Simulation summary

compound	space group	case	theory	remark	E_f [eV]
Zr5TiZn6	Cmmm	neutral Zr vacancy (site 3 of 3), 36-atom cell, from the pure elements	r²SCAN+rVV10	-	2.29
Sc3In3Ga2N8	C2/m	neutral Ga-on-In antisite (site 2 of 2), 48-atom cell, from the pure elements	LDA	doubtful: it includes the strain energy of another functional's geometry	-0.48